Simulation summary

crystal & theory & remark & result \\
\hline
In (single atom) / free-standing pristine 1L 1T-TiS$_2$ & r2SCAN+rVV10 & this method missed its lab check & E$_{sheet}$ + E$_{free}$ atom − E$_{sheet}$+atom at the most stable site 2.97 eV; transition-state energy relative to the isolated atom, for passage through the sheet 1.45 eV; most favorable site energy measured from bulk indium -0.32 eV; E$_{TS}$ for penetration vs. bulk In 4.10 eV \\
one W atom on free-standing monolayer 1H-MoS2 with O in place of both S atoms of one column & r2SCAN+rVV10 & this method missed its lab check; a lower state that displaces an atom of the sheet isn't counted & E$_{sheet}$ + E$_{free}$ atom − E$_{sheet}$+atom at the most stable site 4.70 eV; most favorable site energy measured from bulk tungsten 3.66 eV; most favourable site energy, adatom on the perfect sheet taken as zero -2.77 eV \\
one Ti atom on free-standing monolayer h-BN with a four-atom hole (one N and its three neighbours) whose 6 rim atoms are replaced by O & HSE06+rVV10 on r2SCAN+rVV10 geometries & the same calculation in r2SCAN+rVV10 missed its lab check & E$_{sheet}$ + E$_{free}$ atom − E$_{sheet}$+atom at the most stable site 0.81 eV; transition-state energy relative to the isolated atom, for passage through the sheet -0.79 eV; most favourable site energy, adatom on the perfect sheet taken as zero -0.12 eV; E$_{TS}$ for penetration vs. adatom on the pristine sheet -0.09 eV \\
one Ir atom on a free-standing graphene membrane with a F-terminated nanopore made by removing one six-membered ring, with 6 rim atoms bearing one F each & rev-vdW-DF2 on r2SCAN+rVV10 geometries & the same calculation in r2SCAN+rVV10 missed its lab check; a lower state that displaces an atom of the sheet isn't counted & E$_{sheet}$ + E$_{free}$ atom − E$_{sheet}$+atom at the most stable site 2.24 eV; most favourable site energy, adatom on the perfect sheet taken as zero -0.74 eV \\